{"compound": "Si2N2O on (001)-oriented Si", "system": "Si dangling bond (backed by three Si, a centre of the Pb family) near the interface, 0.9 angstroms inside the silicon from interface 1", "method": "HSE06", "remark": "one site in one model; this method failed its lab check", "defect effective U parameter centered on charge state 0 [eV]": 0.97}
{"compound": "an O vacancy near the interface of SiO2 on the polar faces of 4H-SiC", "system": "0.7 Å into the amorphous SiO2 from interface 2, the C face, (000-1), of 4H-SiC against SiO2, at a site bonded to 1 C + 1 Si", "method": "HISS", "remark": "one site in one model; the same calculation in HSE06 missed its lab check", "defect effective U parameter centered on charge state 0 [eV]": 4.69}
{"compound": "N_O in a-InGaZnO4 (cooling rate 3 K/ps)", "system": "oxygen position formerly bound to gallium (1.82 Å), zinc (1.91 Å) and indium (2.07 Å)", "method": "HSE06 (relaxed in HSE06)", "remark": "a learned potential made the glass; not checked against measurements, and a related check on crystals missed; one site in one model", "effective correlation energy U [eV]": 0.63}
{"compound": "interstitial O near the Si(110)/SiO2 interface", "system": "depth 0.3 Å in Si (interface 1), bonded to 3 Si in charge state +2 and to 2 Si in charge state 0", "method": "HSE06", "remark": "one site in one model; its depth differs with its charge; this method missed its lab check", "defect effective U parameter centered on charge state +1 [eV]": -1.61}